Calculated properties

Compound & Case & Method & Remark & Work function shift relative to the uncoated surface [eV] \\
\hline
bare Cu(111) & ordered monolayer of the carboxylic acid C12H22O2 (R-COOH → RCOO* + ½ H2, R = undec-10-enyl), 5.21 molecules per nm², 2 per cell & r2SCAN+rVV10 on rev-vdW-DF2 geometries & this kind of calculation missed its lab check; such changes were mostly too negative & -0.71 \\